Computed values

[DFT (LDA)] IrB [Cmcm], (100) surface, 6.0 Å film: density of states within about 0.2 eV of the Fermi level = 0.460 states/eV per atom
[DFT-r2SCAN] TaTi₃CrC₅ [R3m]: density of states within about 0.4 eV of the Fermi level = 0.294 states/eV per atom, spin polarisation near the Fermi level = 35.98 %, largest spin moment on one atom = 2.164 μB
[PBEsol+DMFT] rhombohedral Ni₃Se₂ [R32], (0001) face, 19.0 Å film: largest lasting moment of a d shell in the paramagnet = 0.257 μB, largest instantaneous moment of a d shell = 1.052 μB, mass enhancement of the quasiparticles = 1.748
[DFT-r2SCAN] SnPbS₂ [R3̄m], Sn-site Ga, 1 in 8: lattice constant a = 4.143 Å, lattice constant c = 40.68 Å, mean distance from the doped site to its 6 nearest neighbours = 2.900 Å, change in volume per atom = -1.601 %
[DFT (LDA)] Ba₅Se₂S₂Te [Cm] (remark: doubtful: it includes the strain energy of another functional's geometry): energy of mixing from Ba5Se4Te and Ba5S4Te in the I4/m structure = 3.831 meV/atom
[DFT-HSE06] InN, In-site As, 1 in 24: calculated widest gap near the Fermi level = 0.481 eV, calculated gap between filled and empty levels = 0.000 eV [experimental value: undoped InN (P63mc): band gap 0.7 eV (300 K, direct)]
[DFT (LDA)] AgLi₂NaI₄ [I4̄2m], (100) face, 9.9 Å film: calculated band gap = 2.49 eV
[r2SCAN+SOC] Cu₂Ag₅ [R3̄m] (remark: doubtful: it includes the strain energy of another functional's geometry): formation energy = 0.07 eV/atom
[DFT (LDA)] NaSO2Br [P21/m], (010) surface, 8.2 Å film: calculated band gap = 1.40 eV
[DFT-PBEsol] Sn₂Ga₂In₃ [C2/m], (100) face, 5.1 Å film: calculated band gap = 0.00 eV
[vdW-DF-cx] Zn₃Zr₃N [Fd3̄m], Zn-site Ga (12-fold site), 1 in 12 (remark: doubtful: it includes the strain energy of another functional's geometry): substitution energy = -0.42 eV
[BEEF-vdW] V₂CuF₁₂ [P1̄], sheet, 1 layer (remark: doubtful: it includes the strain energy of another functional's geometry): formation energy = -2.50 eV/atom
[HSE12] Hf2ZrSnS8 [C2/m], sheet, 2 layers: calculated smallest direct gap = 2.404 eV, hole mass (harmonic mean over directions) = 0.383 m_e
[optB86b-vdW] ZnHgCdSe₃ [Cm], (010) face, 8.4 Å film: ionization potential = 5.68 eV
[PET-OMAD-S (machine-learned potential)] GaInHf₆N [P3m1]: volume = 18.4 Å³/atom
[DFT-r2SCAN] HgTe [F4̄3m], Hg-site Mn, 1 in 16: substitution energy = -0.76 eV